crystal, space group, theory, remark, calculated electronic band gap [eV]
PrCu4Ga8, I4/mmm, r2SCAN, 4f levels left out, 0.00